DFT results

AlH2(N(CH3)3) adsorbed on Rh(111) / rev-vdW-DF2 / shortest bond from adsorbate Al to surface Rh 2.35 Å / shortest bond from adsorbate H to surface Rh 1.65 Å / Al-N bond length within the adsorbate 2.00 Å / C-N bond length within the adsorbate 1.49 Å / Al-H bond length within the adsorbate 1.93 Å
AlClI2 adsorbed on Al/Rh-terminated RhAl(110) / rev-vdW-DF2 (remark: a pose with a barely broken bond is lower; some starts fell apart, so it may be short-lived) / shortest bond from adsorbate Al to surface Rh 2.39 Å / shortest bond from adsorbate Al to surface Al 3.17 Å / shortest bond from adsorbate I to surface Rh 2.82 Å / Al-Cl bond length within the adsorbate 2.14 Å / Al-I bond length within the adsorbate 2.79 Å